CaSbF5 (P21/c) by r²SCAN → G 15.2 GPa, E-modulus 39.1 GPa, ν 0.28, ρ_calc 4.20 g/cm3, bulk modulus (K) 10.3 GPa, A_U 26
Sb2AsSe (Cm) by r²SCAN+rVV10 → G 15.0 GPa, E-modulus 40.1 GPa, ν 0.34, ρ_calc 6.33 g/cm3, bulk modulus (K) 39.6 GPa, A_U 5.7
LaAgMo2O8 (I-4) by r²SCAN → G 27.9 GPa, E-modulus 75.2 GPa, ν 0.35, ρ_calc 5.63 g/cm3, bulk modulus (K) 81.3 GPa, A_U 0.45
Pb2Pd(SeO3)2Cl2 (P21/c) by r²SCAN → G 14.2 GPa, E-modulus 37.6 GPa, ν 0.32, ρ_calc 5.84 g/cm3, bulk modulus (K) 34.7 GPa, A_U 2.4 [experiment: Pb2Pd(SeO3)2Cl2 (monoclinic): density 5.897 g/cm³ (calculated from X-ray cell)]
V2Pd13 (P-1) by r²SCAN → G 64.9 GPa, E-modulus 174 GPa, ν 0.34, ρ_calc 11.2 g/cm3, bulk modulus (K) 182 GPa, A_U 1.1
Y4Ni3Ir (Pmm2) by r²SCAN → G 27.9 GPa, E-modulus 75.7 GPa, ν 0.36, ρ_calc 7.33 g/cm3, bulk modulus (K) 87.5 GPa, A_U 0.61
Ho6WO12 (R-3) by r²SCAN → G 76.2 GPa, E-modulus 198 GPa, ν 0.30, ρ_calc 9.03 g/cm3, bulk modulus (K) 164 GPa, A_U 0.20
BaZnSbF (P4/nmm) by r²SCAN → G 19.9 GPa, E-modulus 52.3 GPa, ν 0.31, ρ_calc 5.89 g/cm3, bulk modulus (K) 45.6 GPa, A_U 0.69
TiTaP (Pnma) by r²SCAN → G 107 GPa, E-modulus 272 GPa, ν 0.27, ρ_calc 9.35 g/cm3, bulk modulus (K) 194 GPa, A_U 0.26
Sr2Ca2Mg (I4/mmm) by r²SCAN → G 7.3 GPa, E-modulus 19.1 GPa, ν 0.31, ρ_calc 2.14 g/cm3, bulk modulus (K) 16.9 GPa, A_U 9.9
Bi2MgRuO6 (P21/c) by r²SCAN → G 66.9 GPa, E-modulus 167 GPa, ν 0.25, ρ_calc 8.54 g/cm3, bulk modulus (K) 110 GPa, A_U 0.20
CsC2N7O6 (P-1) by r²SCAN → G 4.5 GPa, E-modulus 11.6 GPa, ν 0.29, ρ_calc 2.46 g/cm3, bulk modulus (K) 8.9 GPa, A_U 0.96